| compound | system | theory | remark | NQCC C_Q for Ga-71 [MHz] |
|---|---|---|---|---|
| amorphous InGaZnO4 | Ga atom (bonded to 4 O at 1.79 to 1.88 Å), defect-free, quenched sample 1 | HSE06 on r2SCAN geometries | such values missed their lab check; a learned potential made the glass; the sign means little, as η is near 1 | -22.2 |